[ωB97X-D3(BJ)] gaseous Ru(CO)3(PMe3)⁺, doublet, cation of: tricarbonyl(trimethylphosphine)ruthenium: ∠(C–Ru–P)_max = 179 deg
[ωB97X-D3(BJ)] gaseous Ru(CO)4(PH3)⁻, doublet, anion of: tetracarbonyl(phosphine)ruthenium (remark: the ion is at best metastable): ∠(C–Ru–P)_max = 120 deg